rev-vdW-DF2 gives a two-dimensional (2D) nanosheet of MoSn₂S₆ (space group No. 148) (1-layer slab) (remark: doubtful: the cell's symmetry or starting geometry may have kept it from a lower structure) an energy of cleavage of 0.3 J/m².
DFT-LDA gives Pb_Al in Mo₃AlC₂ MAX phase (25% Pb doping) a mean density of states in a window of roughly ±0.4 eV centred on EF of 0.695 states/eV per atom.